Relaxed structures from a DFT study of As on In's site at the In core of the 90° Shockley partial in InP (F-43m)

They can include metastable forms and reference structures, such as a clean host or a free molecule. Learned potentials proposed many of the starting structures, and made any amorphous part.

The defect in the dipole's cell (AsIn287P288), relaxed in r2SCAN:
576
Lattice="20.4103 -20.5032 0.021 22.9027 20.5032 -0.0398 0 0 16.707" pbc="T T T"
P 11.417 -10.661 0.028
P 21.136 -7.261 0
In 8.945 -6.369 0.024
In 30.702 -6.437 0.018
P 30.782 -3.87 0.006
P 37.691 -3.935 -0.001
P 8.844 -3.821 0.031
In 3.965 -2.98 0.018
P 3.554 -0.437 0.049
P 36.878 2.937 -0.005
P 7.907 2.956 -0.009
P 17.431 6.431 -0.004
P 24.596 6.418 -0.01
P 31.884 6.363 0.04
In 19.823 7.275 -0.011
In 27.017 7.264 -0.001
In 34.308 7.259 -0.003
P 19.837 9.827 -0.001
P 27.05 9.824 -0.005
In 15.035 10.611 0.025
In 22.232 10.691 -0.011
In 29.469 10.682 0.012
P 22.181 13.249 -0.015
P 29.435 13.243 -0.006
In 17.388 14.018 -0.006
In 24.586 14.105 -0.018
P 24.455 16.662 -0.033
In 19.637 17.491 -0.03
In 8.14 0.382 0.141
In 31.868 3.784 0.113
P 15.003 13.162 0.083
In 14.459 0.56 0.204
In 33.184 -3.09 0.286
P 33.932 -0.618 0.902
In 12.02 0.563 1.61
P 36.005 -0.63 1.744
In 12.674 -6.298 2.042
P 12.761 -3.726 1.952
P 30.05 -0.499 2.003
P 22.943 -0.427 2.041
In 25.384 0.444 1.982
In 40.853 0.449 2.038
P 11.438 3.038 2.019
In 6.741 3.899 2.045
In 13.795 3.94 2.037
In 9.073 7.246 1.995
P 22.849 20.061 2.043
P 17.622 -17.505 2.092
In 20.034 -16.647 2.096
P 19.911 -14.093 2.095
P 27.078 -14.06 2.064
In 15.029 -13.257 2.1
In 22.318 -13.24 2.091
P 15.033 -10.677 2.093
P 22.284 -10.683 2.087
P 29.452 -10.708 2.058
In 31.857 -9.912 2.077
In 10.214 -9.759 2.122
In 17.462 -9.818 2.095
In 24.683 -9.822 2.084
P 31.844 -7.371 2.086
P 17.514 -7.252 2.095
P 24.719 -7.267 2.083
P 10.231 -7.175 2.11
In 19.941 -6.401 2.089
In 27.12 -6.425 2.078
P 27.227 -3.866 2.071
P 5.216 -3.821 2.118
P 20.096 -3.841 2.088
In 36.514 -3.144 2.101
In 22.521 -2.968 2.074
In 29.622 -3.041 2.09
In 15.281 -2.928 2.065
P 15.903 -0.441 2.097
In 18.274 0.422 2.095
P 4.377 2.98 2.079
P 18.501 2.98 2.069
P 25.709 2.992 2.056
In 35.546 3.724 2.082
In 28.163 3.825 2.07
In 20.893 3.852 2.074
P 35.508 6.322 2.072
P 21.001 6.409 2.079
P 28.243 6.392 2.081
P 13.843 6.473 2.073
In 30.677 7.241 2.134
In 16.246 7.261 2.086
In 23.402 7.278 2.08
P 16.245 9.806 2.11
P 23.433 9.837 2.08
P 30.706 9.822 2.1
In 18.635 10.661 2.09
In 25.844 10.696 2.083
P 18.584 13.214 2.092
P 25.807 13.256 2.075
In 20.97 14.086 2.076
In 28.222 14.125 2.084
P 20.837 16.643 2.06
In 23.224 17.513 2.054
In 34.224 -6.547 2.217
In 7.644 -2.916 2.151
In 4.72 0.43 2.163
P 7.14 -0.398 2.317
P 33.034 2.885 2.251
P 34.166 -4.007 2.406
In 32.352 0.416 2.649
P 12.39 -0.444 3.949
In 28.827 0.427 4.035
In 37.09 0.429 3.994
In 28.253 -9.882 4.149
In 11.652 -2.895 4.107
P 26.441 -0.44 4.124
P 39.572 -0.433 4.061
P 14.935 2.976 4.111
P 7.873 3.108 4.145
In 39.29 3.845 4.134
In 24.507 3.858 4.148
In 10.26 3.953 4.095
P 10.254 6.49 4.106
P 24.431 16.646 4.148
In 19.639 17.529 4.136
P 21.218 -17.517 4.188
In 23.617 -16.656 4.19
P 16.274 -14.098 4.184
P 23.503 -14.103 4.182
In 18.697 -13.244 4.183
In 25.899 -13.249 4.171
P 11.421 -10.678 4.201
P 18.675 -10.683 4.18
P 25.853 -10.698 4.171
In 13.835 -9.767 4.18
In 21.09 -9.829 4.177
P 21.137 -7.27 4.173
P 28.25 -7.338 4.164
P 13.863 -7.187 4.162
In 30.661 -6.597 4.179
In 16.313 -6.368 4.185
In 23.543 -6.404 4.169
In 9.032 -6.232 4.201
P 30.641 -4.073 4.162
P 37.704 -3.902 4.204
P 16.44 -3.806 4.189
P 23.684 -3.846 4.162
P 9.069 -3.625 4.21
In 3.933 -2.994 4.193
In 18.904 -2.965 4.175
In 26.09 -2.987 4.157
P 3.499 -0.456 4.207
P 19.378 -0.436 4.215
In 1.108 0.434 4.17
In 14.775 0.405 4.201
In 21.803 0.437 4.165
P 29.356 2.946 4.182
P 22.091 2.989 4.154
P 36.851 2.973 4.152
In 17.321 3.833 4.155
P 17.412 6.391 4.173
P 24.618 6.421 4.16
P 31.879 6.352 4.246
In 34.309 7.239 4.168
In 12.654 7.288 4.157
In 19.806 7.25 4.168
In 27.036 7.283 4.165
P 12.642 9.828 4.166
P 19.828 9.806 4.174
P 27.081 9.852 4.166
In 15.051 10.613 4.206
In 22.223 10.677 4.17
In 29.503 10.736 4.179
P 22.172 13.234 4.165
P 29.51 13.317 4.164
In 17.394 14.044 4.187
In 24.573 14.092 4.161
In 31.85 3.773 4.333
P 15.027 13.153 4.261
In 8.351 0.586 4.372
In 32.927 -3.127 4.485
P 32.253 -0.637 5.126
In 10.84 0.594 5.624
P 30.174 -0.634 5.946
P 36.125 -0.499 6.14
P 11.431 3.043 6.149
P 29.447 -10.669 6.249
In 29.583 -3.129 6.236
In 40.816 0.437 6.161
In 25.358 0.46 6.245
P 18.502 2.98 6.244
In 20.903 3.844 6.241
In 13.823 3.86 6.207
In 28.129 3.856 6.243
P 13.836 6.417 6.226
In 9.058 7.291 6.201
In 23.408 7.27 6.248
P 25.805 13.246 6.246
In 20.972 14.096 6.25
In 28.22 14.11 6.245
P 20.833 16.655 6.229
In 23.222 17.525 6.234
P 22.845 20.075 6.22
P 17.598 -17.513 6.269
In 20.018 -16.658 6.277
P 19.902 -14.1 6.276
P 27.08 -14.064 6.273
In 15.071 -13.216 6.276
In 22.312 -13.249 6.274
P 22.277 -10.691 6.269
P 15.051 -10.649 6.269
In 31.854 -9.875 6.279
In 10.217 -9.762 6.287
In 17.479 -9.811 6.269
In 24.678 -9.833 6.26
P 17.529 -7.253 6.262
P 24.707 -7.278 6.261
P 31.845 -7.335 6.293
P 10.232 -7.176 6.286
In 27.11 -6.457 6.257
In 19.953 -6.402 6.263
In 12.676 -6.304 6.276
P 27.191 -3.901 6.256
P 5.206 -3.84 6.27
P 20.107 -3.846 6.255
P 12.754 -3.724 6.286
In 22.529 -2.974 6.256
In 36.507 -3.047 6.276
In 7.619 -2.912 6.275
In 15.26 -2.919 6.299
P 6.992 -0.425 6.33
P 22.951 -0.435 6.262
In 4.624 0.425 6.304
In 18.17 0.431 6.301
P 4.377 2.983 6.26
P 25.69 3.004 6.25
In 35.638 3.847 6.282
In 6.749 3.889 6.255
P 21.007 6.404 6.253
P 28.233 6.416 6.263
P 35.557 6.407 6.259
In 16.232 7.247 6.261
In 30.664 7.269 6.309
P 16.243 9.796 6.291
P 23.437 9.83 6.255
P 30.702 9.842 6.274
In 18.636 10.649 6.262
In 25.847 10.686 6.254
P 18.593 13.201 6.265
In 34.237 -6.529 6.364
P 15.728 -0.391 6.401
P 33.219 2.94 6.432
P 34.191 -3.985 6.483
In 33.843 0.463 6.821
P 10.531 -0.465 7.951
In 29.128 0.435 8.191
In 37.358 0.407 8.177
In 10.289 3.927 8.229
In 28.276 -9.822 8.341
P 23.695 -3.837 8.348
In 26.103 -2.964 8.34
In 11.278 -2.908 8.267
P 39.743 -0.452 8.292
P 26.643 -0.434 8.258
In 21.768 0.442 8.336
P 7.94 2.988 8.315
P 22.076 2.99 8.339
P 29.392 2.977 8.31
P 15.024 3.12 8.31
In 17.396 3.911 8.333
In 24.491 3.866 8.338
In 39.291 3.859 8.332
P 24.601 6.422 8.346
P 10.251 6.466 8.279
P 17.451 6.453 8.347
In 12.658 7.257 8.309
In 19.841 7.289 8.343
P 12.649 9.798 8.33
P 27.055 9.83 8.35
In 22.242 10.699 8.343
P 22.188 13.257 8.339
P 29.442 13.252 8.344
In 17.392 14.027 8.349
In 24.593 14.112 8.335
P 24.461 16.669 8.32
In 19.639 17.496 8.326
P 21.224 -17.52 8.366
In 23.623 -16.661 8.37
P 16.278 -14.085 8.37
P 23.514 -14.101 8.362
In 18.7 -13.234 8.367
In 25.899 -13.21 8.353
P 11.417 -10.662 8.382
P 18.674 -10.673 8.364
P 25.874 -10.659 8.351
In 13.841 -9.785 8.366
In 21.09 -9.821 8.358
P 21.137 -7.26 8.357
P 28.303 -7.267 8.35
P 13.889 -7.213 8.353
In 8.952 -6.362 8.377
In 16.334 -6.392 8.357
In 23.547 -6.399 8.352
In 30.703 -6.435 8.373
P 30.781 -3.868 8.36
P 37.693 -3.928 8.353
P 8.855 -3.808 8.379
P 16.487 -3.84 8.352
In 3.972 -2.97 8.366
In 18.932 -2.984 8.352
P 19.365 -0.45 8.362
In 1.13 0.429 8.374
In 8.181 0.414 8.402
P 36.877 2.94 8.351
P 31.884 6.363 8.395
In 27.021 7.269 8.354
In 34.307 7.258 8.351
P 19.847 9.839 8.353
In 15.044 10.629 8.379
In 29.474 10.689 8.365
P 15.007 13.177 8.437
P 3.566 -0.429 8.451
In 14.584 0.604 8.48
In 31.867 3.784 8.467
In 33.184 -3.089 8.64
P 33.93 -0.617 9.255
In 12.059 0.624 9.614
P 36.002 -0.629 10.099
P 12.741 -3.666 10.32
In 25.388 0.445 10.344
P 11.441 3.05 10.289
P 17.627 -17.504 10.448
P 27.091 -14.078 10.427
In 22.32 -13.241 10.447
P 22.286 -10.684 10.443
P 29.449 -10.684 10.425
In 31.86 -9.905 10.436
In 24.686 -9.823 10.441
P 31.845 -7.366 10.443
P 24.721 -7.268 10.438
In 19.943 -6.402 10.448
In 27.121 -6.426 10.436
In 12.668 -6.257 10.408
P 27.228 -3.867 10.427
In 22.522 -2.968 10.432
In 29.623 -3.041 10.445
In 15.278 -2.915 10.411
P 30.051 -0.499 10.358
P 22.948 -0.428 10.415
In 40.854 0.451 10.4
P 4.405 2.97 10.434
P 18.505 2.982 10.426
P 25.71 2.992 10.414
In 35.544 3.726 10.437
In 28.164 3.827 10.425
In 6.771 3.875 10.385
In 20.898 3.853 10.431
In 13.797 3.954 10.365
P 35.507 6.323 10.427
P 21.005 6.411 10.435
P 28.245 6.395 10.436
P 13.845 6.485 10.415
In 9.067 7.278 10.373
In 16.251 7.267 10.434
In 23.405 7.282 10.436
P 23.439 9.843 10.436
In 18.638 10.665 10.443
In 25.85 10.704 10.437
P 18.588 13.217 10.446
P 25.818 13.267 10.428
In 20.974 14.089 10.43
In 28.235 14.138 10.435
P 20.841 16.645 10.414
In 23.229 17.514 10.408
P 22.851 20.061 10.412
In 20.04 -16.646 10.454
P 19.913 -14.093 10.451
In 15.028 -13.255 10.459
P 15.033 -10.675 10.459
In 10.218 -9.753 10.475
In 17.463 -9.818 10.454
P 17.516 -7.252 10.46
P 10.235 -7.167 10.463
P 5.234 -3.802 10.466
P 20.098 -3.842 10.453
In 36.514 -3.142 10.456
In 7.661 -2.902 10.508
P 15.854 -0.423 10.469
In 4.842 0.428 10.519
In 18.241 0.426 10.464
In 30.678 7.245 10.488
P 16.248 9.812 10.462
P 30.708 9.827 10.454
In 34.225 -6.544 10.573
P 33.034 2.886 10.605
P 7.332 -0.351 10.67
P 34.166 -4.005 10.761
In 32.353 0.417 11.005
P 12.133 -0.25 12.048
In 37.085 0.429 12.348
P 39.565 -0.437 12.414
In 28.831 0.428 12.391
P 14.914 2.977 12.441
In 10.289 3.928 12.388
P 21.236 -17.518 12.54
In 23.637 -16.66 12.541
P 16.275 -14.1 12.539
P 23.508 -14.107 12.535
In 25.903 -13.255 12.525
In 18.697 -13.243 12.536
P 18.676 -10.684 12.535
P 25.855 -10.704 12.526
In 28.253 -9.882 12.521
In 21.09 -9.83 12.53
In 13.83 -9.744 12.536
P 21.14 -7.272 12.529
P 28.25 -7.338 12.525
P 13.853 -7.156 12.523
In 30.661 -6.598 12.538
In 16.308 -6.35 12.54
In 23.545 -6.404 12.523
P 30.642 -4.073 12.518
P 16.42 -3.788 12.549
P 23.687 -3.848 12.518
In 3.947 -2.99 12.546
In 18.89 -2.962 12.532
In 26.092 -2.988 12.512
In 11.61 -2.774 12.459
P 3.562 -0.445 12.543
P 26.447 -0.441 12.482
In 1.152 0.435 12.514
In 14.586 0.417 12.51
In 21.774 0.436 12.526
P 29.358 2.948 12.536
P 22.083 2.987 12.515
P 36.85 2.973 12.506
P 7.907 3.101 12.514
In 17.306 3.83 12.502
In 39.29 3.843 12.488
In 24.501 3.856 12.505
P 17.402 6.388 12.524
P 24.615 6.42 12.516
P 10.268 6.467 12.458
In 19.798 7.248 12.522
In 34.311 7.245 12.521
In 12.661 7.28 12.51
In 27.034 7.283 12.52
P 12.642 9.82 12.522
P 19.826 9.805 12.527
P 27.081 9.853 12.52
In 22.222 10.678 12.524
In 29.503 10.738 12.533
P 22.176 13.236 12.518
P 29.511 13.32 12.518
In 17.393 14.041 12.541
In 24.579 14.096 12.514
P 24.443 16.651 12.5
In 19.639 17.526 12.49
P 11.421 -10.671 12.554
In 9.035 -6.236 12.555
P 37.704 -3.905 12.558
P 9.065 -3.63 12.562
P 19.339 -0.429 12.586
P 31.881 6.356 12.599
In 15.051 10.609 12.56
P 15.026 13.149 12.615
In 31.851 3.776 12.687
In 32.928 -3.128 12.841
In 8.486 0.636 12.829
P 32.255 -0.637 13.481
As 11.002 0.547 14.036
P 30.176 -0.634 14.301
P 11.392 2.903 14.433
P 36.123 -0.503 14.492
In 40.821 0.434 14.503
P 22.852 20.071 14.547
P 17.602 -17.516 14.619
In 20.021 -16.66 14.623
P 19.901 -14.103 14.626
P 27.087 -14.069 14.626
In 22.31 -13.25 14.622
In 15.07 -13.213 14.626
P 22.276 -10.692 14.621
P 29.454 -10.702 14.608
P 15.05 -10.645 14.614
In 31.854 -9.888 14.637
In 10.22 -9.757 14.641
In 17.478 -9.806 14.62
In 24.675 -9.832 14.61
P 24.707 -7.278 14.614
P 31.844 -7.346 14.649
P 10.232 -7.17 14.641
P 17.527 -7.247 14.612
In 27.109 -6.455 14.614
In 19.952 -6.401 14.614
In 12.655 -6.236 14.622
P 27.192 -3.901 14.612
P 5.206 -3.84 14.628
P 20.103 -3.846 14.606
P 12.697 -3.639 14.645
In 29.584 -3.129 14.59
In 36.506 -3.052 14.63
In 22.525 -2.977 14.607
In 7.625 -2.937 14.631
P 22.946 -0.438 14.608
In 4.685 0.428 14.645
In 18.057 0.431 14.642
In 25.353 0.459 14.595
P 4.394 2.982 14.614
P 18.469 2.973 14.597
P 25.689 3.003 14.604
In 13.805 3.792 14.559
In 20.877 3.836 14.596
In 35.638 3.848 14.635
In 6.766 3.888 14.629
In 28.128 3.856 14.597
P 13.809 6.361 14.581
P 20.995 6.398 14.606
P 28.234 6.416 14.616
P 35.557 6.409 14.611
In 16.207 7.215 14.616
In 9.078 7.251 14.568
In 23.399 7.265 14.602
P 16.23 9.77 14.645
P 23.433 9.826 14.608
P 30.703 9.845 14.628
In 18.623 10.634 14.616
In 25.844 10.684 14.608
P 18.588 13.189 14.618
P 25.804 13.245 14.6
In 20.968 14.089 14.603
In 28.221 14.108 14.603
P 20.833 16.65 14.581
In 23.223 17.521 14.584
In 34.235 -6.536 14.718
In 15.217 -2.891 14.653
P 7.077 -0.428 14.685
P 15.576 -0.35 14.736
In 30.664 7.271 14.662
P 34.19 -3.991 14.838
P 33.219 2.941 14.786
In 33.843 0.464 15.176
In 29.128 0.436 16.542
In 37.36 0.404 16.525
P 39.746 -0.455 16.635
P 10.498 -0.426 16.64
P 26.642 -0.434 16.607
In 10.289 3.78 16.603
P 10.262 6.354 16.626
P 21.219 -17.523 16.712
In 23.616 -16.659 16.717
P 16.278 -14.087 16.718
P 23.509 -14.099 16.71
In 18.7 -13.234 16.716
In 25.893 -13.204 16.697
P 18.673 -10.674 16.712
P 25.872 -10.655 16.699
In 13.839 -9.779 16.705
In 21.088 -9.822 16.709
In 28.279 -9.83 16.69
P 28.304 -7.274 16.702
P 13.884 -7.206 16.676
In 16.328 -6.382 16.702
In 23.545 -6.4 16.703
P 16.472 -3.828 16.69
P 23.694 -3.838 16.698
In 18.919 -2.98 16.697
In 26.101 -2.962 16.692
In 11.242 -2.846 16.697
P 19.337 -0.445 16.671
In 1.123 0.426 16.701
In 21.747 0.439 16.669
P 22.066 2.987 16.687
P 29.392 2.977 16.663
P 14.98 3.071 16.679
In 17.354 3.886 16.69
In 24.483 3.862 16.688
In 39.292 3.857 16.681
In 12.646 7.219 16.669
P 12.643 9.765 16.684
